| formula | space group | system | theory | result |
|---|---|---|---|---|
| trigonal Ga2AlN2P | P3m1 | C dopant on a N site (site 4 of 4), substituted fraction x = 1/12 | PBE+D3(BJ) | mean density of states in a window of roughly ±0.4 eV centred on E_F 0.066 states/eV per atom |
| cubic Laves phase TiCo2 | - | Zr dopant on a Ti site, substituted fraction x = 1/8 | WC | mean density of states in a window of roughly ±0.4 eV centred on E_F 1.357 states/eV per atom |
| triclinic ordered Hf0.5Zr0.5N | P-1 | W dopant on a Zr site, substituted fraction x = 1/8 | r2SCAN | mean density of states in a window of roughly ±0.4 eV centred on E_F 0.291 states/eV per atom |
| MnPt2Ni9 | P2/m | Ag substituting for Pt, 1 in 4 | PBE | mean density of states in a window of roughly ±0.4 eV centred on E_F 1.275 states/eV per atom; spin polarization around the Fermi energy -41.66 %; total spin moment per cell 18.89 Bohr magnetons; highest spin magnetic moment among all atomic sites 3.330 Bohr magnetons |